DFT results

formula & space group & system & theory & minimum distance between the two thallium atoms [Å] \\
\hline
Si₁₆Tl₂W₉ & P1 & far pair & DFT (r2SCAN) & 4.247 \\